Simulation summary

Calculations on TiFeCo2 [P4/mmm] with r2SCAN yield a CIELAB lightness L* of 79, an a* coordinate in CIELAB color space of 1, a color parameter b* of -1 and a C* of 1.
Calculations on Mo4Rh3Pt2 [C2/m] with r2SCAN yield a reflectance (λ = 450 nm) of 66 %, a reflectance (λ = 550 nm) of 65 %, a reflectance (λ = 633 nm) of 66 % and a reflectance (λ = 650 nm) of 67 %.